Computed values

Hf₂Te(001)/cubic ZrO₂(110) interface by r²SCAN+rVV10 => minimum atom–atom distance between film and substrate 1.98 Å, interface dipole barrier 1.69 eV
Fm-3m VN(100) on P42/mnm SnO2(110) by r²SCAN+rVV10 => minimum atom–atom distance between film and substrate 1.97 Å, interface dipole barrier -2.06 eV
TiSi₂(111) (Fddd)/cubic PbTiO₃(100) interface by r²SCAN+rVV10 => minimum atom–atom distance between film and substrate 1.69 Å, interface dipole barrier 0.58 eV
HfGe₂(021)/AgGaS₂(101) interface by r²SCAN+rVV10 => minimum atom–atom distance between film and substrate 2.38 Å, interface dipole barrier 0.24 eV
SrPd₂(100)/InGa₃N₄(010) [wurtzite (11-20)] interface by r²SCAN+rVV10 => minimum atom–atom distance between film and substrate 2.11 Å, interface dipole barrier -0.84 eV
Er(101̄0)/Si(100) interface by r²SCAN+rVV10 => minimum atom–atom distance between film and substrate 2.74 Å, interface dipole barrier -0.86 eV
NiAl(110)/K₂Te(110) interface by r²SCAN+rVV10 => minimum atom–atom distance between film and substrate 3.06 Å, interface dipole barrier 2.35 eV
MnSb(101̄0)/GdScO₃(001) interface by r²SCAN+rVV10 => minimum atom–atom distance between film and substrate 1.98 Å, interface dipole barrier 1.17 eV
Ti₅Si₄(101)/AlF₃(011̄2) interface by r²SCAN+rVV10 => minimum atom–atom distance between film and substrate 2.01 Å, interface dipole barrier -1.28 eV
Ag(110)/cubic ZrO₂(110) interface by r²SCAN+rVV10 => minimum atom–atom distance between film and substrate 2.37 Å, interface dipole barrier 0.94 eV
P-6m2 TaN(10-10) on Fm-3m GeTe(100) by r²SCAN+rVV10 => minimum atom–atom distance between film and substrate 2.08 Å, interface dipole barrier 0.73 eV
Zr(101̄1)/LuNiSb(110) interface by r²SCAN+rVV10 => minimum atom–atom distance between film and substrate 2.53 Å, interface dipole barrier 0.22 eV
P63/mmc RhTe(10-10) on Pbca PdS2(001) by r²SCAN+rVV10 => minimum atom–atom distance between film and substrate 3.19 Å, interface dipole barrier -0.02 eV
P63/mmc PtSb(10-11) on Cmce Ba2PdF6(100) by r²SCAN+rVV10 => minimum atom–atom distance between film and substrate 2.21 Å, interface dipole barrier 0.26 eV
β-MoTe₂(001)/HfS₂(0001) interface by r²SCAN+rVV10 => minimum atom–atom distance between film and substrate 3.66 Å, interface dipole barrier -0.49 eV
Fd-3m MgAl2O4(100) on I-42d ZnGeAs2(100) by r²SCAN+rVV10 => minimum atom–atom distance between film and substrate 1.87 Å
Al(110)/InGa₃N₄(010) [wurtzite (11-20)] interface by r²SCAN+rVV10 => minimum atom–atom distance between film and substrate 1.86 Å, interface dipole barrier 0.01 eV
Cmcm ScGe(111) on P42/mnm TiO2(110) by r²SCAN+rVV10 => minimum atom–atom distance between film and substrate 1.85 Å, interface dipole barrier -0.88 eV
Pbcn Mo2C(010) on P42/n Ag4SiO4(110) by r²SCAN+rVV10 => minimum atom–atom distance between film and substrate 2.10 Å, interface dipole barrier 0.33 eV
Pm-3m RuAl(110) on Pnma MoO3(100) by r²SCAN+rVV10 => minimum atom–atom distance between film and substrate 1.81 Å, interface dipole barrier -1.75 eV
ZrB₂(112̄0)/LaInO₃(110) interface by r²SCAN+rVV10 => minimum atom–atom distance between film and substrate 1.42 Å, interface dipole barrier 0.77 eV
CrSb(101̄0)/SrZnF₄(101) interface by r²SCAN+rVV10 => minimum atom–atom distance between film and substrate 1.94 Å, interface dipole barrier -0.10 eV
Im-3m Cr(111) on P21/m V2O5(001) by r²SCAN+rVV10 => minimum atom–atom distance between film and substrate 1.88 Å, interface dipole barrier -3.50 eV
FePt(001)/MgAl₂O₄(110) interface by r²SCAN+rVV10 => minimum atom–atom distance between film and substrate 2.01 Å, interface dipole barrier 1.08 eV
PdGe(101)/SiO₂(001) (P4₁2₁2) interface by r²SCAN+rVV10 => minimum atom–atom distance between film and substrate 1.82 Å, interface dipole barrier -3.02 eV
HfB₂(0001)/BaMg₂Bi₂(0001) interface by r²SCAN+rVV10 => minimum atom–atom distance between film and substrate 2.99 Å, interface dipole barrier 1.85 eV
Pm-3m HfIr3(111) on P63/mmc MoS2(0001) by r²SCAN+rVV10 => minimum atom–atom distance between film and substrate 2.32 Å, interface dipole barrier 0.18 eV
V₂AlC(0001)/Bi₂Ti₄O₁₁(201) interface by r²SCAN+rVV10 => minimum atom–atom distance between film and substrate 1.93 Å, interface dipole barrier 0.03 eV
HfN(100)/ZnSb(010) interface by r²SCAN+rVV10 => minimum atom–atom distance between film and substrate 2.88 Å, interface dipole barrier -2.44 eV
YMg(110)/TiO₂(100) (P4₂/mnm) interface by r²SCAN+rVV10 => minimum atom–atom distance between film and substrate 2.04 Å, interface dipole barrier -1.68 eV
Ti₂C(100)/ScPdSb(100) interface by r²SCAN+rVV10 => minimum atom–atom distance between film and substrate 2.37 Å, interface dipole barrier -0.10 eV
I4/mmm WSi2(001) on R3m GeTe(11-20) by r²SCAN+rVV10 => minimum atom–atom distance between film and substrate 2.37 Å, interface dipole barrier 0.05 eV